With r2SCAN+rVV10, we obtain for a manganese interstitial defect in ZnCd2Se2S (Cmc2_1, orthorhombic) a partial atomic volume of a single added Mn atom of 17.9 Å3 and a total magnetic moment of the cell with one extra Mn atom relative to the pristine cell of 4.89 μB. Calculations on a manganese interstitial defect in AlTi3C4 (Pm-3m, cubic) with r²SCAN yield a partial atomic volume of a single added Mn atom of 19.4 Å3 and a total magnetic moment of the cell with one extra Mn atom relative to the pristine cell of 0.00 μB. With r2SCAN+rVV10, we obtain for a manganese interstitial defect in BeHg3Se4 (I-42m, tetragonal) a partial atomic volume of a single added Mn atom of 16.8 Å3 and a total magnetic moment of the cell with one extra Mn atom relative to the pristine cell of 4.87 μB. Calculations on a manganese interstitial defect in Pd9Ca2As3 (C2/c, monoclinic) with r²SCAN yield a partial atomic volume of a single added Mn atom of 19.0 Å3 and a total magnetic moment of the cell with one extra Mn atom relative to the pristine cell of 4.16 μB.